Calculated properties

Task: estimate the transition-state theory on RPBE result for a single B adatom on the Cu(100) surface (remark: the same calculation in r2SCAN+rVV10 missed its lab check on barriers; the search for paths was incomplete; a saddle lies slightly off the traced path; the prefactor is assumed, and may be tenfold off).
Answer: rate per path of hopping in the easiest direction (25 °C) 30000 s⁻¹, rate per path of hopping in the easiest direction (100 °C) 1.8e+06 s⁻¹, rate per path of hopping in the easiest direction (250 °C) 2e+08 s⁻¹ and rate per path of hopping in the easiest direction (400 °C) 2.9e+09 s⁻¹

Task: estimate the RPBE//rev-vdW-DF2 result for Al(C₂H₅)₃ on the mixed aluminum/ruthenium-terminated RuAl (110) surface (remark: the same calculation in rev-vdW-DF2 missed its lab check).
Answer: adsorption energy (negative if bound) -0.56 eV and formation energy (against Al(s), CH4(g) and H2(g)) 4.40 eV

Q: What does DFT (PBEsol) give for Fe [Im-3m] (in shear on (123) along [-1-11], other stresses relaxed) (remark: this method missed its lab check; functionals differ widely for this metal)?
A: The ideal shear strength (first peak of the true stress) is 8.92 GPa and the ratio of the ideal strength to the shear modulus is 0.099.

Q: What does rev-vdW-DF2 on r2SCAN+rVV10 geometries give for an isolated Pt atom on suspended defect-free single-layer 2H-WSe₂, strained 6% biaxially in tension (remark: not checked against measurements; a trap on the path costs more to leave)?
A: The barrier to pass through the sheet from where it lands is 0.98 eV.

Task: estimate the r2SCAN+rVV10 result for the reaction Al-N + CH3OH → Al-OCH3 + H-N of one molecule with one Al-N bond in AlN in the amorphous state (at one 1.83 Å bond selected for low product energy, attacked Al coordinated by 4 N, leaving N by 3 Al, Al–N–Al angles of 116° and 136° to the breaking bond) (remark: a learned potential made the glass).
Answer: calculated gap of the cell at Γ (before the molecule comes) 2.61 eV

Q: What does optB88-vdW//rev-vdW-DF2 give for dissociation of adsorbed COOH into CO₂* and H* on Al-terminated Ni₂Al₃(10-11) (remark: not checked against measurements)?
A: The reaction energy (each species adsorbed separately) is -0.94 eV.

Task: estimate the CCSD(T)//ωB97X-D3(BJ) result for the gas-phase ion-pair formation e⁻ + MoCpBr2 → MoBr2⁻ + Cp⁺ + e⁻ (remark: not checked against measurements; a large triples correction).
Answer: thermochemical threshold energy at 0 K 9.74 eV

Q: What does r2SCAN meta-GGA give for wurtzite GaN with Be on 8.33% of the cation sites and Zr on 8.33% of the cation sites (stress-free, one quasi-random Ga40Be4Zr4N48 cell, lowest unconstrained path found for polarization reversal in 48 formula units) (remark: not checked against measurements)?
A: The switching barrier is 97.6 meV per formula unit.